DFT results

| formula | symmetry | system | theory | remark | surface energy per unit area [J/m²] |
|---|---|---|---|---|---|
| TiTaO4 | P2/c | (001) surface, 10.0 Å film | PBEsol | doubtful | 1.36 |
| (11-20)-oriented In3Ga2As2Sb3 surface | R3m, #160 | t_film = 6.6 Å | SOGGA | doubtful: it includes the strain energy of another functional's geometry | 0.54 |
| (101)-oriented Fe2IrAl3 surface | P4/mmm, #123 | t_film = 11.0 Å | r2SCAN | doubtful: it includes the strain energy of another functional's geometry | 2.06 |
| (001)-oriented Zr2O surface | P4_2/mnm, #136 | t_film = 8.1 Å | SevenNet-0 (machine-learned potential) | - | 1.41 |
| (10-10)-oriented TaMoSi surface | P-62m, #189 | t_film = 17.9 Å | r2SCAN | - | 2.91 |
| (001)-oriented AgZn4 surface | Immm, #71 | t_film = 20.4 Å | r2SCAN | - | 1.26 |
| (100)-oriented Ga3Al2P5 surface | C2, #5 | t_film = 4.3 Å | LDA | doubtful: it includes the strain energy of another functional's geometry | 1.60 |
| (010)-oriented YO2 surface | C2/m, #12 | t_film = 9.3 Å | LDA | doubtful: it includes the strain energy of another functional's geometry | 1.58 |
| Pd5S2 | C2/c | (001) surface, 10.7 Å film | PBEsol | - | 0.88 |
| YMoN3 | P21/m | (010) surface, 5.4 Å film | HSE06 | - | 1.33 |
| Tl2CO3 | C2/m | (001) surface, 6.4 Å film | r2SCAN | - | 0.13 |
| Y5Ir4Ni | P4/mmm | (110) surface, 7.1 Å film | SevenNet-l3i5 (machine-learned potential) | - | 0.85 |
| (100)-oriented Nb2Ir2In surface | P4/mbm, #127 | t_film = 7.7 Å | LDA | doubtful: it includes the strain energy of another functional's geometry | 2.53 |
| (110)-oriented RuFeRhGa surface | F-43m, #216 | t_film = 6.3 Å | SevenNet-0 (machine-learned potential) | - | 1.83 |
| (010)-oriented MnIr5 surface | Cmmm, #65 | t_film = 5.7 Å | HSE06 | doubtful: it includes the strain energy of another functional's geometry | 3.14 |
| (100)-oriented Zr5TiC6 surface | C2/m, #12 | t_film = 20.8 Å | PET-OMAD-S (machine-learned potential) | - | 1.71 |